DFT results

formula; space group; case; functional; remark; result
one Zn dopant at a first-layer Mo lattice site of the Mo(111) slab; -; -; r2SCAN+rVV10 on rescaled rev-vdW-DF2 geometries; the same calculation in rev-vdW-DF2 missed its lab check on pure metals; "energy to replace one molybdenum atom with zinc using the elemental solids as reservoirs -0.78 eV; E_seg (vs. equivalent site 5.2 Å deep, negative when this site is preferred) -1.75 eV"
amorphous Ga-Zn-O with Ga:Zn = 2:1; -; "O atom (bonded to 2 Ga and 1 Zn; 3.68 Å from the defect) at an O vacancy (charge +2; the missing O was bonded to 3 Ga; nearest metals Ga at 2.2 Å, Ga at 2.2 Å, Ga at 2.8 Å, Ga at 3.3 Å and Zn at 3.4 Å)"; LAK on r2SCAN geometries; "such values missed their lab check; a learned potential made the glass; includes a lasting rearrangement of the glass"; ¹⁷O quadrupolar coupling constant C_Q 5.12 MHz
rutile TiO₂; -; (110) film strained 25% of the way to the lattice of MoO2, space group Imma, the ideal rutile cell's axes a ≤ b, single domain at 0 K and fixed strain; GGA-PBEsol; "the same calculation in r2SCAN+rVV10 missed its lab check; undoped rutile TiO2 comes out much too soft"; "average static permittivity ⟨εs⟩ 224; static k value in the film thickness direction 185; εa(0) 166; static dielectric tensor component εbb 166; zero-frequency relative permittivity for E ∥ c 341"
Si-O• centre near the interface of SiO₂ on Si(001), model 4; -; 7.4 Å deep in a-SiO₂, measured from interface 1; HSE; "one site in one model; this method missed its lab check"; total mass-weighted displacement, 0/-1 2.4 amu^½ Å
PtAl; P2₁3; isolated 0.98 nm thick (100) slab, 8 atomic layers, both surfaces Al/Pt-terminated and cleaved 0.92 Å above the next Al/Pt layer; RPBE on rescaled r2SCAN geometries; this method missed its lab check on elements' work functions; work function Φ 4.39 eV
polar orthorhombic HfO₂ (space group 29) with cation-site Cd at 6.25% and compensating O vacancies on 3.12% of the O sublattice; -; stress-free, one Hf₃₀Cd₂O₆₂ SQS, homogeneous ferroelectric reversal, oxygen shifting across the cation planes via the Pbcm phase; r2SCAN+rVV10; "this method missed its lab check; real films switch at far lower fields"; "ideal coercive field from the steepest point of the switching energy profile, forward 18.7 MV/cm; backward intrinsic coercive field (maximum-slope estimate from the switching path) 18.7 MV/cm"
reaction Ru(C2H5)Cp(CO)2* → Ru(cyclo[CCHCHCHCH])(C2H5)(CO)2* + H* on Ru(0001) precovered with 3.8 NH per nm²; -; cell cross-section 1.59 nm^2; RPBE//rev-vdW-DF2; the barrier may be too high, as the path starts above the reactants' lowest state; "Ea,app (from the gas-phase reactant) 0.87 eV; transition-state destabilisation relative to the clean surface, both energies referenced to the gas (positive = less stable) 0.72 eV"
ordinary Si-Si bond close to the interface of SiO₂ with Si₀.₇₅Ge₀.₂₅(001) coherently strained to Si; -; 1.6 Å into the Si0.75Ge0.25 from interface 1, total charge 0, reaction: among the atoms of Si-Si + H2O, a step that breaks Si-Si and O-H and forms Si-O, Si-H and Si-O; r2SCAN+rVV10; "one path at one site in one model; not checked against measurements"; total-energy change from initial to final state 0.26 eV
water-induced Si–Si bond scission in the Si(OH)₃-SiH₃ cluster model of silicon in aqueous solution; -; 4 additional explicit water molecules, pure water, associative mechanism; r2SCAN-D4/SMD//B3LYP-D4; this method missed its lab check; "overall free-energy barrier ΔG‡ (25 °C, largest climb from the reactants or any earlier minimum) 84.2 kJ/mol; log10 of the reaction rate per bond in 1/s from the Eyring equation for pure water at 25 °C -2.0"
LuRh3B2; P6/mmm; -; LAK; not checked against measurements; "ρ₀λ product along a (constant mean free path approximation) 31.3 ×10⁻¹⁶ Ω m²; c-axis ρ₀λ figure of merit in the constant-mean-free-path approximation 5.73 ×10⁻¹⁶ Ω m²; ρλ averaged over directions at constant λ 12.6 ×10⁻¹⁶ Ω m²"
CH₂-bridged OSG (SiCOH) with CH₂ at 25% of the bridging sites (modeled as Si₃₂C₁₆O₄₈H₃₂); -; one H2O molecule; rev-vdW-DF2 on r2SCAN+rVV10 geometries; "not checked against measurements; the glass is a bond-switching model"; "activation energy for permeation, from the gas phase to the top of the easiest path through the glass (median of 5 cells) 0.18 eV; median diffusion barrier over 5 cells (highest point on the lowest-barrier path through the glass, relative to the lowest-energy site) 0.61 eV"
the aqueous cleavage of the Si-O bond of Si(OH)3-OAl(OH)2(H2O) (a cluster model of a silicate of Al) by OH⁻; -; 3 further explicit waters, etchant at 1 mol/L, associative path; ωB97M-V/C-PCM//B3LYP-D4; "this method missed its lab check; the metal has fewer neighbors than in many solids, so may react far more easily than its film; the metal may hold too few waters; forms with a further bridge, which can be much lower, were left out"; "overall free-energy barrier ΔG‡ (25 °C, largest climb from the reactants or any earlier minimum) 120.3 kJ/mol; lg(k/s⁻¹) per bond from Eyring theory at 25 °C and c(etchant) = 1 mol/L -8.3"
pristine (100) surface of TiN; -; "reaction Ru(EtCp)2 → C14H17Ru* + H* (by C-H scission, on the surface's metal atoms; Ru(EtCp)2 = bis(ethylcyclopentadienyl)ruthenium) at a full inhibitor layer of butylphosphonic acid (bound by BuPO3H2 → PC4H10O3* + ½ H2; 5.6 per nm²), 1.78 nm² supercell, gas pressure 10 Pa"; transition-state theory on r2SCAN+rVV10; "not checked against measurements; a surface atom is drawn up, over an unknown barrier; from a constrained structure, not a true saddle; its electronic state is in doubt; the final products' energy is unknown; with estimated vibrations"; "base-10 logarithm of the per-site net rate in s⁻¹ at 150 °C, assuming no competing reactions -111.7; base-10 logarithm of the per-site net rate in s⁻¹ at 250 °C, assuming no competing reactions -90.6; base-10 logarithm of the per-site net rate in s⁻¹ at 350 °C, assuming no competing reactions -76.1"
Si₀.₅Ge₀.₅(100)-(2×1) surface, each dimer atom capped by one H; -; "etch step (*Ge)2GeF2 + HF(g) → (*Ge)GeF3 + *GeH (HF breaking the Ge-Ge back bond; once the site has reacted with 1 HF), 1.22 nm^2 surface supercell"; r2SCAN+rVV10; one random arrangement of the alloy; "zero-point correction to the activation barrier from the adsorbed state -0.15 eV; zero-point energy correction to the transition-state energy, relative to the separated reactants -0.07 eV; ZPVE correction to the adsorption energy before reaction 0.08 eV; change in zero-point energy from the separated reactants to the product 0.01 eV"
SiC; P6₃mc; one Ti atom replacing one Si atom at the (5,3)-type triple Shockley SF on (0001), 4H stacking, Zhdanov indices ordered towards the Si face, total charge 0 e; r2SCAN (VASP); not checked against measurements; "ΔE_seg = E(site nearest fault plane) − E(bulk cubic site) 0.085 eV; segregation energy at the most favorable site near the fault (relative to the bulk cubic site, negative if bound) 0.008 eV"
NH₂ on the hydroxylated (111) surface of cubic bixbyite Y₂O₃, 3.1 bridging OH nm⁻²; -; not dissociated, surface concentration 0.52E14 cm-2; RPBE-D3//r2SCAN+rVV10; not checked against measurements; adsorption energy, defined as E(adsorbate/surface) − E(surface) − E(free adsorbate) -0.82 eV
an isolated pair of neutral Ca and Ge atoms; -; lowest electronic state found, relative to the separate atoms; scalar-relativistic MP2; not checked against measurements; "interatomic potential energy U(r) at r = 0.2 Å 11720.5 eV; interatomic potential energy U(r) at r = 0.25 Å 7143.4 eV; interatomic potential energy U(r) at r = 0.3 Å 4622.2 eV; interatomic potential energy U(r) at r = 0.35 Å 3162.8 eV; interatomic potential energy U(r) at r = 0.4 Å 2267.8 eV; interatomic potential energy U(r) at r = 0.45 Å 1652.5 eV"
MeSH adsorbed on bare Cu2O(111); -; not dissociated, surface concentration 0.81E14 cm-2; rev-vdW-DF2//r2SCAN+rVV10; not checked against measurements; adsorption energy, defined as E(adsorbate/surface) − E(surface) − E(free adsorbate) -1.41 eV
2H-MoS₂; P6₃/mmc; N_S-Nb_Mo associate, 2H polytype, at the measured lattice, charge 0, Cs symmetry, local vibrational mode: the highest of 4; r²SCAN; -; "harmonic frequency 610 cm⁻¹; harmonic LVM frequency (defect nitrogen as ¹⁵N instead of ¹⁴N) 592 cm⁻¹"
gaseous dmap; -; name: 1-dimethylamino-2-propoxyl radical; ωB97X-D3(BJ); -; maximum C–N bond length 1.451 Å
a-In–Ga–Zn–O with cation ratio In:Ga:Zn = 1:1:2; -; "Ga atom (neighbours O at 1.81, 1.82, 1.85 and 1.89 Å; nearest metal Zn at 2.84 Å), defect-free, melt-quenched sample 2"; r²SCAN; "not checked against measurements; a learned potential made the glass"; Ga 1s binding energy shift in the initial-state approximation, relative to the Ga mean in the pristine film 0.09 eV
interstitial H near the interface of amorphous Al2O3 on amorphous In3GaZn2O8; -; 0.5 Å into the amorphous In3GaZn2O8 from interface 1, bonded to 1 O at charge +1, bonded to 1 In + 1 Zn at charge -1; r²SCAN; "one site in one model; one charge is only metastable; its depth differs with its charge; the same calculation in HSE06 missed its lab check"; "thermodynamic charge-state transition energy (+1/0) measured from the valence band top of amorphous In₃GaZn₂O₈ 4.07 eV; thermodynamic charge-state transition energy (+1/-1) measured from the valence band top of amorphous In₃GaZn₂O₈ 2.35 eV"
reaction TaH₃(g) → TaH₂(g) + H(g); -; -; r2SCAN-D4//ωB97X-D3(BJ); "not checked against measurements; a ground state's spin is unsure"; bond dissociation energy at 0 K 3.12 eV
a-In–Ga–Zn–O with cation ratio In:Ga:Zn = 3:1:2; -; "In atom (neighbours O at 2.13, 2.13, 2.20 and 2.33 Å; nearest metal Zn at 3.07 Å; 2.05 Å from the defect) with the most spin in its sphere at an O vacancy (charge +1; the missing O was bonded to 3 In; nearest metals In at 2.1 Å, In at 2.3 Å, In at 3.0 Å, Zn at 3.4 Å and Zn at 3.4 Å)"; r²SCAN; "not checked against measurements; a learned potential made the glass; it may ionize in a larger cell; this method's Ga and In couplings were 30 to 70% too small in two measured radicals; the isotropic part lacks core polarization; this form is never the stable one in HSE06"; "isotropic hyperfine interaction with the indium-115 nucleus 4277 MHz; smallest-magnitude eigenvalue of the In-115 hyperfine matrix 4197 MHz; A_mid(¹¹⁵In) (hyperfine principal value of intermediate magnitude) 4201 MHz; strongest principal hyperfine coupling to the indium-115 nucleus 4432 MHz"